DFT results

DFT (r2SCAN) run on Mo substituting for Ti at the (113) twin boundary in C54 TiSi2, substituting for Ti 2.0 Å from the boundary plane, one solute atom per 0.72 nm², with a the shortest axis and c the longest (remark: not checked against measurements) finished: impurity segregation energy with respect to a substitutional lattice site in bulk TiSi2 (negative if bound) = 0.34 eV
hybrid DFT (HSE06) run on wurtzite aluminum nitride (space group P6_3mc), Zr_Al–C_N center, charge +1, spin 1/2, about C3v symmetry, nucleus: Al with 4 N at 1.89 Å, 4.26 Å from the atom with the most spin, mean of 6 alike finished: ²⁷Al C_Q = 1.09 MHz, η_EFG = 0.71, site spin magnetisation (Voronoi-cell integration) = 0.002 electrons, p-orbital spin population in the atom's PAW sphere = 0.001 electrons, atomic d spin population ρ_d (PAW sphere) = 0.001 electrons
r²SCAN+rVV10 run on planar-constrained layered-hexagonal ZnO:Se (Se on 4.17% of anion sites), stress-free, Zn48O46Se2 cell finished: Q_Bader(Zn), mean = 1.29 e, Q_Bader(O), mean = -1.31 e, Q_Bader(Se), mean = -0.87 e
DFT (r2SCAN) run on NbN (space group Fm-3m), in uniaxial strain normal to (110), lateral lattice held (remark: in r2SCAN the structure is unstable, or nearly so, even before it's strained) finished: Nb-N bond length (most elongated bond of this type) under a tensile strain of 33% = 2.595 Å, Nb-N bond length (most elongated bond of this type) under a tensile strain of 36% = 2.633 Å, Nb-N bond length (most elongated bond of this type) under a tensile strain of 39% = 2.671 Å, Nb-N bond length (most elongated bond of this type) under a tensile strain of 42% = 2.709 Å, Nb-N bond length (most elongated bond of this type) under a tensile strain of 45% = 2.747 Å, Nb-N bond length (most elongated bond of this type) under a tensile strain of 48% = 2.786 Å
ωB97X-D3(BJ) run on oxidative addition RhCl(CO)(g) + H2S(g) → RhH(SH)Cl(CO)(g) finished: S–H distance in the product (broken bond) = 2.72 Å, Mayer's bond order for the ruptured sulfur-hydrogen bond in the reaction product = 0.04, length of the newly formed Rh–S bond in the product = 2.22 Å, Mayer's bond order for the new rhodium-sulfur bond in the reaction product = 1.21, length of the newly formed Rh–H bond in the product = 1.50 Å, Mayer's bond order for the new rhodium-hydrogen bond in the reaction product = 0.94
transition-state theory on PBEsol with r²SCAN+rVV10's prefactor run on a single Y adatom on Al(111) (remark: the same calculation in r2SCAN+rVV10 missed its lab check on barriers) finished: k_hop per path along the easiest direction (T = 25 °C) = 4.4e+09 s⁻¹, k_hop per path along the easiest direction (T = 100 °C) = 1.4e+10 s⁻¹, k_hop per path along the easiest direction (T = 250 °C) = 5.6e+10 s⁻¹
RPBE//r²SCAN+rVV10 run on β-ZrF4(100), ligand transfer F* + HCOOH → HCOO* + HF, which hands HCOO to a top Zr atom (originally bonded to 6 F), 1.54 nm² cell (remark: r2SCAN+rVV10 missed its lab check on barriers; the product has a lower form; the saddle may be that of another motion) finished: overall barrier including desorption (largest rise from any state to a later one) = 1.25 eV
ωB97X-D3(BJ) run on the gas-phase ligand exchange Al(C2H5)(CH3)Cl + Zn(C2H5)2 → Al(C2H5)2Cl + Zn(C2H5)(CH3) finished: new Al–C bond length in the first product = 1.95 Å, MBO of the newly formed Al–C bond in product 1 = 1.06, Hirshfeld charge q(Al) in the first product = 0.56 e, length of the newly formed Zn–C bond in the second product = 1.94 Å, Mayer bond order (MBO) of the newly formed Zn–C bond in the second product = 1.01, q_Hirshfeld(Zn) in product 2 = 0.48 e
DFT-LDA run on rs-Al0.75Sc0.25N with 4.17 cation% Mg and 4.17 cation% Si, stress-free, one quasi-random Al32Sc12Si2Mg2N48 cell (remark: the same calculation in HSE06 missed its lab check) finished: computed band gap E_g (counting any defect levels) = 1.61 eV
r²SCAN+rVV10//rev-vdW-DF2 run on AlCl2* dissociation to AlCl* + Cl* on the RuAl(110) surface exposing both Al and Ru (remark: the same calculation in rev-vdW-DF2 missed its lab check; the slab's lower magnetic state isn't used) finished: activation energy from the adsorbed reactant = 0.12 eV
hybrid DFT (HSE06) run on O_i point defect near the interface of a-SiO2 on a-InGaZnO4, 1.2 Å into the amorphous InGaZnO4 from interface 1, bonded to 1 In + 1 O at charge +2, bonded to 2 Ga + 1 In at charge -2 (remark: one site in one model; the glass itself may hold the carrier; the defect moves or rebonds away from this site; not converged with the cell's size; this method missed its lab check; includes rebonding) finished: ΔQ = (Σ m_i ΔR_i²)^½ between charge states 0 and -2 = 22.3 amu^½ Å
RPBE on rescaled rev-vdW-DF2 geometries run on atomic B on the Al-terminated γ-TiAl(110) surface, indices of the four-atom cell, 1.5 B atoms/nm², most stable site (remark: the same calculation in rev-vdW-DF2 missed its lab check on pure metals) finished: reaction energy ΔE of BH3(g) → B(ads) + 3/2 H2(g) (ΔE < 0 exothermic) = -0.17 eV
r²SCAN with half a core hole run on amorphous ternary oxide containing indium and gallium in a mole ratio of 1 to 5, O atom (neighbours Ga at 1.80 Å (which has 4 O), Ga at 1.82 Å (3 O); 2.64 Å from the defect) at an O vacancy (charge 0; the missing O was bonded to 1 In and 2 Ga; nearest metals Ga at 1.3 Å, Ga at 1.8 Å, In at 2.4 Å, Ga at 3.3 Å and Ga at 3.6 Å), 1 eV broadening, energy scale calibrated to ZnO's measured peak (remark: such values missed their lab check; a learned potential made the glass) finished: energy of the 5th of 5 peaks in the oxygen K-edge X-ray absorption spectrum = 544.3 eV
DFT (r2SCAN) run on sinoite (disilicon dinitride oxide), F_O–Al_Si center, charge 0 (remark: such values missed their lab check) finished: Si 2p core-electron binding energy shift ΔCEBE referenced to defect-free bulk (initial-state model, mean of 2 atoms at a distance of 3.4 Å from the defect centre) = -0.29 eV, initial-state ΔE_B(N 1s), defective minus perfect crystal, for a single atom 3.5 Å from the defect centre (lower signed value of 2 site types there) = -0.13 eV, initial-state N 1s core-level shift (CLS, binding-energy scale) from pristine bulk for one atom in the shell 3.5 Å from the defect center, higher in value of the shell's 2 site classes = 0.46 eV, Si 2p initial-state CLS (binding-energy scale, perfect-crystal reference) of one atom at a distance of 3.6 Å from the defect centre = -0.26 eV
DFT (r2SCAN) run on W (space group Pm-3n), Ag migration by the interstitial mechanism (remark: not checked against measurements; activation energies built on it missed their lab check) finished: migration barrier in all three dimensions = 0.41 eV
PBEsol on HSE06 geometries run on HfZrO4 (HZO) (space group Pc), Y_Zr–Sc_Hf center, polar orthorhombic phase, Hf and Zr in alternate (001) planes, charge -1, spin 1/2, about C1 symmetry (remark: this charge is never the stable one) finished: N↑ − N↓ summed over all Hf atoms = -0.01 electrons, N↑ − N↓ summed over all O atoms = 1.03 electrons, N↑ − N↓ summed over all Sc atoms = -0.01 electrons, N↑ − N↓ summed over all Y atoms = 0.00 electrons, N↑ − N↓ summed over all Zr atoms = -0.01 electrons
PBEsol ΔSCF on r²SCAN+rVV10 geometries run on hydroxylated monoclinic HfO2(-111) surface (2.3 terminal OH/nm², 2.3 bridging OH/nm²), N atom (bonded to 2 C and Al) of intact adsorbed Al(NMe2)3, coverage 0.76 per nm² (remark: not checked against measurements) finished: ΔE_B(N 1s) relative to N bonded to 2 C and Al in Al(NMe2)3(g) = -1.28 eV
rev-vdW-DF2 run on CH3CH2OH* → CH3CHOH* + H* on Rh(111) already carrying 9.9 × 10¹⁴ F adatoms/cm², 1.01 nm² cell (remark: this method missed its lab check on clean surfaces' barriers; includes a transfer of charge that depends on the cell, and is probably overstated) finished: activation energy of the reverse reaction from the separately adsorbed products = 1.22 eV
DFT (r2SCAN) run on a-In–Ga–Zn–O with cation ratio In:Ga:Zn = 1:2:1, O atom (bonded to 3 Ga; 2.94 Å from the defect) at an O vacancy with one H 2.4 Å away (charge -1; as H on metal; the missing O was bonded to 3 Ga; the metals nearest to the vacant site are Ga at 1.4 Å, Zn at 2.0 Å, Ga at 2.3 Å, Zn at 3.0 Å and Ga at 3.2 Å) (remark: such values missed their lab check; a learned potential made the glass; metals trap two of the electrons, and in HSE06 such forms are almost never as stable as charge +1) finished: electric quadrupole coupling constant C_Q of the O-17 nucleus = 5.49 MHz, quadrupolar asymmetry = 0.55
r²SCAN+rVV10 run on layered hexagonal Al0.75Sc0.25N (layers constrained to be planar) co-doped with 8.33% Si on the cation sublattice and 8.33% C on the anion sublattice, stress-free, one quasi-random Al32Sc12Si4C4N44 cell finished: effective coordination number (ECN) of N = 4.3, mean bond length at N sites = 1.983 Å, effective coordination number (ECN) of C = 4.6, mean bond length at C sites = 1.964 Å
DFT (r2SCAN) run on a-InGaZnO4 at a low density of 4.75 g/cm³, O atom (neighbours Ga at 1.82 Å (which has 4 O), Ga at 1.85 Å (4 O), In at 2.15 Å (5 O); 3.75 Å from the defect) at an O vacancy (charge +2; the missing O was bonded to 1 In, 1 Ga and 2 Zn; nearest metals Zn at 1.9 Å, Ga at 2.2 Å, In at 2.6 Å, Zn at 2.7 Å and Zn at 3.0 Å) (remark: such values missed their lab check; a learned potential made the glass; includes a lasting rearrangement of the glass; the sign means little, as η is near 1) finished: electric quadrupole coupling constant C_Q of the O-17 nucleus = 4.55 MHz, quadrupolar asymmetry = 0.90
r²SCAN with a full core hole run on amorphous ternary oxide containing indium and zinc in a mole ratio of 1 to 2, O atom (neighbours Zn at 2.00 Å (which has 4 O), Zn at 2.01 Å (4 O), Zn at 2.06 Å (4 O), In at 2.06 Å (4 O); 2.26 Å from the defect) at an O vacancy (charge +2; the missing O was bonded to 2 In and 2 Zn; nearest metals Zn at 2.2 Å, In at 2.5 Å, In at 2.6 Å, Zn at 2.7 Å and Zn at 3.1 Å) (remark: such values missed their lab check; a learned potential made the glass) finished: O K-edge XANES onset shift (same atom, with defect minus without) = -0.53 eV, defect-induced shift of the same atom's O K-edge absorption centroid = -0.33 eV
r²SCAN+rVV10//rev-vdW-DF2 run on SiCl4* dissociation to SiCl3* + Cl* over Si-precovered, Si-terminated tetragonal WSi2(112) (14.5 adatoms/nm²), 1.24 nm² cell (remark: the same calculation in rev-vdW-DF2 missed its lab check on clean surfaces' barriers; the search may have missed a lower arrangement of the layer; the saddle is mainly another motion than the bond's breaking; the clean surface's value is doubtful; it binds differently on the clean surface) finished: E_TS(covered) − E_TS(clean), both relative to the gas phase = -0.05 eV
r²SCAN+rVV10 on rev-vdW-DF2 geometries run on bare θ-TaN(0001), ending in Ta, ordered monolayer of the carboxylic acid C7H6O2 (R-COOH → RCOO* + ½ H2, R = phenyl), 3.84 molecules per nm², 2 per cell (remark: not checked against measurements; the uncoated surface has a lower, rebuilt form; a carboxylate has bent over, and binds through its carbon too; a ring has leant over, and binds through its carbons) finished: energy of reaction per attached molecule starting from the unfunctionalised substrate and the gas (negative if downhill) = -3.85 eV
RPBE//rev-vdW-DF2 run on reaction MoCp(CO)2(NO)* → MoCp(CO)(NO)* + CO* on Mo(321) precovered with 10.8 NH per nm², 1.67 nm² cell (remark: the saddle has no imaginary mode on a rigid slab; an earlier saddle may be higher) finished: E_TS − E(gas-phase reactant) = 1.54 eV
r²SCAN+rVV10 run on O/CoSi2(111) (Si-Co-Si trilayer termination) at 0.9 O nm⁻², from the clean surface, removal of one surface atom as SiO(g), 1.10 nm² cell (remark: not checked against measurements; an upper bound) finished: removal energy at the easiest site found, with any ligands taken from the surface = 3.61 eV
LAK on r²SCAN geometries run on amorphous Ga-Zn oxide (Ga:Zn = 1:1), O atom (bonded to 2 Ga and 2 Zn; 3.94 Å from the defect) at interstitial H (charge -1; as a hydroxyl; nearest metals Zn at 2.2 Å, Zn at 2.5 Å, Ga at 2.7 Å, Ga at 2.8 Å and Ga at 3.0 Å) (remark: such values missed their lab check; a learned potential made the glass; metals trap two of the electrons; the sign means little, as η is near 1) finished: electric quadrupole coupling constant C_Q of the O-17 nucleus = 2.36 MHz
hybrid DFT (HSE06) run on hexagonal boron nitride, Si_B–Be_B center, at the measured lattice, charge -1, spin 1/2, about C1 symmetry (remark: this charge is never the stable one) finished: N↑ − N↓ summed over all B atoms = 0.12 electrons, N↑ − N↓ summed over all Be atoms = 0.00 electrons, N↑ − N↓ summed over all N atoms = 0.31 electrons, N↑ − N↓ summed over all Si atoms = 0.57 electrons
optB88-vdW on rev-vdW-DF2 geometries run on bare hexagonal La2O3(0001), ordered monolayer of the carboxylic acid C19H38O2 (R-COOH → RCOO* + H*, R = octadecyl, H* on a surface anion), 4.99 molecules per nm², 2 per cell (remark: not checked against measurements; includes a rearrangement of the surface) finished: energy of reaction per attached molecule starting from the unfunctionalised substrate and the gas (negative if downhill) = -3.59 eV
transition-state theory on RPBE//r²SCAN+rVV10 run on hydrogen-terminated Ge(110) surface, reaction Si2H6(g) + H* → Si2H5* + H2(g) (exchange with a surface group; the molecule's Si atom gives one of its own H atoms to the leaving group, and takes the surface's) at a surface Ge atom, 1.36 nm² cell (remark: not checked against measurements) finished: log10 of the rate in s⁻¹ per unoccupied site for gas-phase reactant at 1 Torr crossing the barrier at 300 °C = -15.8, log10 of the rate in s⁻¹ per unoccupied site for gas-phase reactant at 1 Torr crossing the barrier at 400 °C = -12.8, log10 of the rate in s⁻¹ per unoccupied site for gas-phase reactant at 1 Torr crossing the barrier at 500 °C = -10.6
hybrid DFT (HSE06) run on cubic indium(III) oxide, Zn_In–N_O center, charge +1, spin 1/2, on the In site with 6 O at a mean 2.19 Å, about C1 symmetry, nucleus: O with 1 Zn at 2.02 Å and 3 In at 2.13 to 2.24 Å, 3.16 Å from the atom with the most spin finished: ¹⁷O principal hyperfine coupling constant (smallest in magnitude) = -5.85 MHz, intermediate-magnitude principal value of the ¹⁷O hyperfine tensor = -6.01 MHz, principal component of A(¹⁷O) with the largest absolute value = -16.8 MHz, core contribution to the ¹⁷O Fermi contact term = 2.79 MHz
DFT (r2SCAN) run on carbon vacancy near the interface of SiO2 with the two polar faces of 4H-SiC in model 3, 3.8 Å into the 4H-SiC from interface 1, the Si face, (0001), of 4H-SiC against SiO2, at a site bonded to 4 Si (remark: one site in one model; shallow levels aren't counted) finished: thermodynamically stable charge state with E_F at the 4H-SiC valence band maximum = 2 e, stable charge state for E_F at the 4H-SiC conduction band minimum = -2 e